First-principles data

isolated neutral Ni–Ru atom pair, lowest-lying state found, unrestricted orbitals
functional: scalar-relativistic LDA
remark: unlike r2SCAN's
difference between the numbers of majority- and minority-spin electrons at 1.6 Å: 2

isolated neutral Y–Cs atom pair, lowest-lying state found, unrestricted orbitals
functional: scalar-relativistic CCSD(T)
remark: unlike r2SCAN's
difference between the numbers of majority- and minority-spin electrons at 0.6 Å: 2
difference between the numbers of majority- and minority-spin electrons at 1.1 Å: 0.00
difference between the numbers of majority- and minority-spin electrons at 1.4 Å: 2
difference between the numbers of majority- and minority-spin electrons at 1.5 Å: 2
difference between the numbers of majority- and minority-spin electrons at 1.6 Å: 2

isolated neutral Ca–W atom pair, lowest-lying state found, unrestricted orbitals
functional: scalar-relativistic r²SCAN
remark: spin-contaminated, so the true ground state's may differ
difference between the numbers of majority- and minority-spin electrons at 1.4 Å: 0.00
difference between the numbers of majority- and minority-spin electrons at 1.5 Å: 0.00
difference between the numbers of majority- and minority-spin electrons at 1.6 Å: 0.00
difference between the numbers of majority- and minority-spin electrons at 1.8 Å: 0.00
difference between the numbers of majority- and minority-spin electrons at 2.2 Å: 4

isolated neutral B–Lu atom pair, lowest-lying state found, unrestricted orbitals
functional: scalar-relativistic LDA
remark: unlike r2SCAN's
difference between the numbers of majority- and minority-spin electrons at 0.2 Å: 2
difference between the numbers of majority- and minority-spin electrons at 0.3 Å: 0.00

an isolated pair of neutral Ar and Ta atoms, lowest electronic state found, spin-unrestricted
functional: scalar-relativistic r²SCAN
difference between the numbers of majority- and minority-spin electrons at 3.5 Å: 3

isolated neutral P–Re atom pair, lowest-lying state found, unrestricted orbitals
functional: scalar-relativistic Hartree-Fock
remark: unlike r2SCAN's
difference between the numbers of majority- and minority-spin electrons at 0.4 Å: 2
difference between the numbers of majority- and minority-spin electrons at 0.6 Å: 2
difference between the numbers of majority- and minority-spin electrons at 0.9 Å: 2
difference between the numbers of majority- and minority-spin electrons at 1.4 Å: 2
difference between the numbers of majority- and minority-spin electrons at 1.5 Å: 2
difference between the numbers of majority- and minority-spin electrons at 1.6 Å: 2

an isolated pair of neutral Y and Tl atoms, lowest electronic state found, spin-unrestricted
functional: scalar-relativistic Hartree-Fock
remark: unlike r2SCAN's
difference between the numbers of majority- and minority-spin electrons at 0.35 Å: 2
difference between the numbers of majority- and minority-spin electrons at 0.4 Å: 6
difference between the numbers of majority- and minority-spin electrons at 1.1 Å: 2
difference between the numbers of majority- and minority-spin electrons at 1.2 Å: 4
difference between the numbers of majority- and minority-spin electrons at 1.3 Å: 4
difference between the numbers of majority- and minority-spin electrons at 1.4 Å: 4

an isolated pair of neutral Re and Bi atoms, lowest electronic state found, spin-unrestricted
functional: scalar-relativistic ωB97M-V
remark: unlike r2SCAN's
difference between the numbers of majority- and minority-spin electrons at 0.45 Å: 2
difference between the numbers of majority- and minority-spin electrons at 0.5 Å: 0.00
difference between the numbers of majority- and minority-spin electrons at 1.8 Å: 2

isolated neutral V–Bi atom pair, lowest-lying state found, unrestricted orbitals
functional: scalar-relativistic CCSD(T)
remark: unlike r2SCAN's
difference between the numbers of majority- and minority-spin electrons at 1.2 Å: 2

isolated neutral Ne–La atom pair, lowest-lying state found, unrestricted orbitals
functional: scalar-relativistic LDA
remark: unlike r2SCAN's
difference between the numbers of majority- and minority-spin electrons at 0.45 Å: 1
difference between the numbers of majority- and minority-spin electrons at 0.5 Å: 1
difference between the numbers of majority- and minority-spin electrons at 2.8 Å: 1
difference between the numbers of majority- and minority-spin electrons at 3 Å: 1

isolated neutral Rh–Ag atom pair, lowest-lying state found, unrestricted orbitals
functional: scalar-relativistic Hartree-Fock
remark: unlike r2SCAN's
difference between the numbers of majority- and minority-spin electrons at 0.45 Å: 8
difference between the numbers of majority- and minority-spin electrons at 0.7 Å: 2
difference between the numbers of majority- and minority-spin electrons at 1.2 Å: 4
difference between the numbers of majority- and minority-spin electrons at 1.3 Å: 0.00
difference between the numbers of majority- and minority-spin electrons at 1.4 Å: 2

isolated neutral Si–Cs atom pair, lowest-lying state found, unrestricted orbitals
functional: scalar-relativistic PBE0
remark: unlike r2SCAN's
difference between the numbers of majority- and minority-spin electrons at 1.1 Å: 1
difference between the numbers of majority- and minority-spin electrons at 2.4 Å: 1